Computed values

Formula, Space group, System, Theory, Cell volume per atom [Å³/atom]
Sr4BaS5, I4/mmm, -, mBEEF, 29.2
SbS2, C2/m, +1% biaxial strain in the (001) plane, PET-MAD-S 1.6+D3(BJ) (machine-learned potential), 23.5
SrLaAgCu, F-43m, -, LDA, 24.3
Mg2CdZnSe4, P-4m2, -, MACE-MPA-0 (machine-learned potential), 27.0
Mg5Ti3, I4/mmm, -, vdW-DF2, 20.1
Nb2WZn, P4/mmm, -, r²SCAN, 16.5
HfTi5C3, P31m, -, GFN1-xTB (tight binding), 13.3
TiRuCu2, P4/mmm, -, r²SCAN, 12.9
CuAg2C3N3S3, Cm, +3.6% biaxial strain in the (001) plane, GGA-PBEsol, 20.9
Cd3Be3Se5Te, P3m1, -, GGA-PBEsol, 23.1
Sr4Mg2SbAs3, Cm, -, WC, 29.7
In2Ga3SbAs4, R3m, -, PET-MAD-S 1.6 (machine-learned potential), 26.2